First-principles data

Calculations on K$_3$Au$_3$P$_2$ (R$\bar{3}$m) with G0W0 with the Wannier-Mott model (from r²SCAN) yield a G0W0-BSE energy of the first direct exciton of 1.88 eV. Calculations on monoclinic NaSbS$_2$ with G0W0 with the Wannier-Mott model (from r²SCAN) yield a G0W0-BSE energy of the first direct exciton of 1.77 eV.